Simulation summary

hexagonal GaB5N6 in P-62m ((11-20) plane strained biaxially by -0.8%) was studied in GFN1-xTB (tight binding) (remark: doubtful: it relaxed to a cell whose proportions differ from the given one's by over 8%), where its directionally averaged hole effective mass (harmonic mean) equals 1.254 m_0, its E_strain equals 1.170 meV/atom and its mean in-plane stress σ∥ (positive = tensile) equals -2.235 GPa.
Ta2NbN3 in P-6m2 (-0.8% uniaxial strain along [1-100]) was studied in MACE-MPA-0 (machine-learned potential), where its V/N equals 11 Å³/atom.